According to r²SCAN+rVV10, KHC₂O in P1̄ has a compression modulus of 41 GPa.
At the DFT (r2SCAN) level, Hf₂AlB₆ in P6/mmm shows a formation energy of -0.67 eV atom⁻¹.
At the r²SCAN+rVV10 level, CsY6Ni4Bi5Te2 in R-3m shows a magnetic moment per atom of 0.00 μB per atom.
According to DFT (r2SCAN), Y₂RuPd in P4/mmm has a cell volume per atom of 20.4 A^3/atom.
At the G₀W₀@r²SCAN level, Hg₃(BF₄)₂F₄ in R3̄ (start: r²SCAN) shows a lowest direct E_g^QP (G0W0 from r2SCAN) of 5.45 eV and an E_g,dir − E_g (G0W0 on r2SCAN) of 0.41 eV.
According to r²SCAN+rVV10, Nb₄InBi in I4mm has a magnetic moment per atom of 0.00 μB per atom.
According to r²SCAN+U, CoFe₇Si₄O₁₆ in Pc has a magnetic moment per atom of 0.00 μB per atom.
According to r²SCAN+rVV10, Li₂CuAs in F4̄3m has a formation energy of -0.54 eV atom⁻¹.